We ran r2SCAN on NaSrP (P6̄2m) (temperature: 300, carriers: electrons, doping: 19) and found that its calculated E_CBM − E_VBM of the bands used is 1.78 eV.
We ran r2SCAN's bands with HSE06's correction to the gap (without spin-orbit coupling) on LiNdO₂ (P2₁/c) (temperature: 300, carriers: electrons, doping: 19) (remark: 4f levels left out) and found that its calculated E_CBM − E_VBM of the bands used is 5.05 eV.